Calculated properties

LC-ωPBE-D3(BJ)/SMD//B3LYP-D4 run on reaction Si(OH)3-SiH2SiH3 + H2O (Si-Si cleavage, aqueous, Si cluster model), 3 further explicit waters, in pure water, associative path (remark: this method missed its lab check) finished: maximum Gibbs energy rise from the reactants or any minimum to a later transition state at 25 °C = 104.5 kJ/mol, common logarithm of the transition-state theory (TST) rate per bond per second in pure water at 25 °C = -5.5
r2SCAN-D4/SMD//B3LYP-D4 run on NH3-promoted Si–N hydrolysis of the silicon nitride model cluster Si(NHSiH3)(NH2)2-NH2 in water, 3 further explicit waters, etchant at 1 mol/L, associative path (remark: this method missed its lab check; ωB97M-V's Si-N barriers are far below those from measured etch rates) finished: maximum Gibbs energy rise from the reactants or any minimum to a later transition state at 25 °C = 50.1 kJ/mol, log₁₀(k_TST/s⁻¹) per bond (25 °C, [etchant] = 1 M) = 4.0
PBE0-D3(BJ)/SMD//B3LYP-D4 run on the aqueous cleavage of the Si-O bond of Si(CH3)2-O in the ring Si(CH3)2O(SiH2O)2 (a cluster model of a low-k organosilicate) by HF2⁻, 3 further explicit waters, etchant at 1 mol/L, associative path (remark: this method missed its lab check) finished: maximum Gibbs energy rise from the reactants or any minimum to a later transition state at 25 °C = 95.2 kJ/mol, log₁₀(k_TST/s⁻¹) per bond (25 °C, [etchant] = 1 M) = -3.9
ωB97M-V/SMD//B3LYP-D4 run on aqueous oxidation of the Si-Si bond of Si(BH3⁻)(SiH3)(OH)-SiH3 (a cluster model of silicon with boron) by H2O2, 3 further explicit waters, etchant at 1 mol/L, a second alternative to the lowest path found, multistep oxidation (remark: this method missed its lab check; rough, as a constrained structure stands in for a saddle) finished: maximum Gibbs energy rise from the reactants or any minimum to a later transition state at 25 °C = 133.7 kJ/mol
ωB97M-V/C-PCM//B3LYP-D4 run on the aqueous cleavage of the Si-N bond of Si(NH2)2(OH)-NHSiH3 (a cluster model of silicon nitride) by HF, no further explicit waters, etchant at 1 mol/L, associative path (remark: this method missed its lab check; probably overstates the barrier, as another protonated group would leave first; ωB97M-V's Si-N barriers are far below those from measured etch rates) finished: maximum Gibbs energy rise from the reactants or any minimum to a later transition state at 25 °C = 122.9 kJ/mol, log₁₀(k_TST/s⁻¹) per bond (25 °C, [etchant] = 1 M) = -8.7
DLPNO-CCSD(T)/CBS//B3LYP-D4 plus ωB97M-V/SMD solvation run on aqueous cleavage of the Si-C bond of SiF3-C≡CH (a cluster model of a low-k film, as made or after a plasma) by OH⁻, 3 further explicit waters, etchant at 1 mol/L, associative path (remark: this method missed its lab check) finished: maximum Gibbs energy rise from the reactants or any minimum to a later transition state at 25 °C = 86.0 kJ/mol, log₁₀(k_TST/s⁻¹) per bond (25 °C, [etchant] = 1 M) = -2.3
DLPNO-CCSD(T)/CBS//B3LYP-D4 plus ωB97M-V/SMD solvation run on HF-induced Si–O bond scission in Si(CH3)(OH)2–OSiH3 (low-k OSG cluster model) in water, 2 further explicit waters, etchant at 1 mol/L, associative path (remark: this method missed its lab check) finished: maximum Gibbs energy rise from the reactants or any minimum to a later transition state at 25 °C = 79.6 kJ/mol, log₁₀(k_TST/s⁻¹) per bond (25 °C, [etchant] = 1 M) = -1.2
r2SCAN-D4/SMD//B3LYP-D4 run on breaking of the Ti-O bond by H3PO4(aq) in titanium silicate modeled as the cluster Ti(OSiH3)2(OH)-OSiH3, 3 further explicit waters, etchant at 1 mol/L, a path on which the metal first binds the new group (remark: this method missed its lab check; rough, as its top isn't a saddle; the metal has fewer neighbors than in many solids, so may react far more easily than its film; the metal may hold too few waters; ωB97M-V's barriers on metals are below measured ones; forms with a further bridge, which can be much lower, were left out) finished: maximum Gibbs energy rise from the reactants or any minimum to a later transition state at 25 °C = 50.7 kJ/mol, log₁₀(k_TST/s⁻¹) per bond (25 °C, [etchant] = 1 M) = 3.9
PBE0-D3(BJ)/SMD//B3LYP-D4 run on the aqueous cleavage of the Ge-O bond of Ge(GeH3)3-OGeH3 (a cluster model of germanium's native oxide) by H3PO4, 3 further explicit waters, etchant at 1 mol/L, associative path (remark: this method missed its lab check) finished: maximum Gibbs energy rise from the reactants or any minimum to a later transition state at 25 °C = 59.1 kJ/mol, log₁₀(k_TST/s⁻¹) per bond (25 °C, [etchant] = 1 M) = 2.4
PBE0-D3(BJ)/SMD//B3LYP-D4 run on Si–O bond cleavage in Si(OH)F2-OSiH3 (a cluster model of SiO2) by H3PO4 in aqueous solution, 1 further explicit water, etchant at 1 mol/L, associative path (remark: this method missed its lab check) finished: maximum Gibbs energy rise from the reactants or any minimum to a later transition state at 25 °C = 55.0 kJ/mol, log₁₀(k_TST/s⁻¹) per bond (25 °C, [etchant] = 1 M) = 3.2
ωB97M-V/C-PCM//B3LYP-D4 run on Ge–H bond scission by NH2O⁻(aq) in the GeH2(GeH3)-H cluster model of germanium, 3 further explicit waters, etchant at 1 mol/L, associative path (remark: this method missed its lab check; ωB97M-V's barriers for Ge and SiGe are far above those from measured etch rates) finished: maximum Gibbs energy rise from the reactants or any minimum to a later transition state at 25 °C = 123.0 kJ/mol, log₁₀(k_TST/s⁻¹) per bond (25 °C, [etchant] = 1 M) = -8.8
PBE0-D3(BJ)/SMD//B3LYP-D4 run on aqueous cleavage of the Si-O bond in Si(OH)3-OH by H2O with help from HF, 3 further explicit waters, etchant at 1 mol/L, an alternative to the lowest path found, associative path (remark: this method missed its lab check) finished: maximum Gibbs energy rise from the reactants or any minimum to a later transition state at 25 °C = 83.2 kJ/mol
r2SCAN-D4/SMD//B3LYP-D4 run on the aqueous cleavage of the Sc-N bond of ScF2(H2O)-NHSc(OH)2(H2O) (a cluster model of ScN) by F⁻, 3 further explicit waters, etchant at 1 mol/L, a path on which the metal first binds the new group (remark: this method missed its lab check; the metal has fewer neighbors than in many solids, so may react far more easily than its film; the metal may hold too few waters; ωB97M-V's barriers on metals are below measured ones; forms with a further bridge, which can be much lower, were left out) finished: maximum Gibbs energy rise from the reactants or any minimum to a later transition state at 25 °C = 45.8 kJ/mol, log₁₀(k_TST/s⁻¹) per bond (25 °C, [etchant] = 1 M) = 4.8
DLPNO-CCSD(T)/CBS//B3LYP-D4 plus ωB97M-V/SMD solvation run on aqueous Al-P scission with OH⁻ as the etching species (AlCl2(H2O)-PH2 cluster for AlP), 3 further explicit waters, etchant at 1 mol/L, an alternative to the lowest path found, hydrolysis (remark: this method missed its lab check; the metal has fewer neighbors than in many solids, so may react far more easily than its film; the metal may hold too few waters; ωB97M-V's barriers on metals are below measured ones) finished: maximum Gibbs energy rise from the reactants or any minimum to a later transition state at 25 °C = 55.3 kJ/mol
r2SCAN-D4/SMD//B3LYP-D4 run on the aqueous oxidation of the Si-Si bond of Si(OH)3-Si(SiH3)3 (a cluster model of silicon) by peracetic acid, 3 further explicit waters, etchant at 1 mol/L, multistep oxidation (remark: this method missed its lab check) finished: maximum Gibbs energy rise from the reactants or any minimum to a later transition state at 25 °C = 57.6 kJ/mol, log₁₀(k_TST/s⁻¹) per bond (25 °C, [etchant] = 1 M) = 2.7
ωB97M-V/SMD//B3LYP-D4 run on the aqueous oxidation of the Si-Si bond of Si(NH2)3-SiH3 (a cluster model of silicon-rich nitride) by HO2⁻, 3 further explicit waters, etchant at 1 mol/L, multistep oxidation (remark: this method missed its lab check) finished: maximum Gibbs energy rise from the reactants or any minimum to a later transition state at 25 °C = 37.4 kJ/mol, log₁₀(k_TST/s⁻¹) per bond (25 °C, [etchant] = 1 M) = 6.2, log k2 (Eyring, per bond, k2 in M⁻¹ s⁻¹, 25 °C, infinite dilution) = 6.2